Calculated properties

| Compound | Space group | Method | Calculated minimum direct energy gap [eV] |
|---|---|---|---|
| Hf1 O8 Pb1 V2 | I-4, tetragonal | r2SCAN+U | 1.77 |